single Co adatom on the Co_0.75Zr_0.25 surface alloy on Co(0001) (alloyed in the top layer only); RPBE (remark: the added element's arrangement is assumed); distance to the closest Co atom at the energetically most favorable site: 2.29 angstrom; vertical adatom height in the most favourable adsorption site, referenced to the clean surface's outermost atom: 1.09 angstrom; net atomic charge from Bader analysis at the most stable site: -0.33 e; magnitude of the adatom's Hirshfeld magnetic moment (spin only) at the lowest-energy site: 1.99 Bohr magnetons